DFT results

According to PET-OMat-S (machine-learned potential), the (1 0 0) surface plane of HfCoPt$_{2}$ [I4/mmm, tetragonal] (3.9 Å film) has a surface formation energy of 2.02 J m-2.

At the DFT (PBEsol) level, a neutral In-on-Cu antisite defect in Cu$_{2}$InO$_{4}$ [I4$_{1}$/a, tetragonal] (28-atom cell) shows a DOS within ~0.4 eV of E$_{F}$ of 0.379 states/eV per atom, a DOS spin polarization near E$_{F}$ of 13.21 %, a net spin magnetic moment per cell of 1.908 Bohr magnetons and a largest on-site spin moment of 0.304 Bohr magnetons.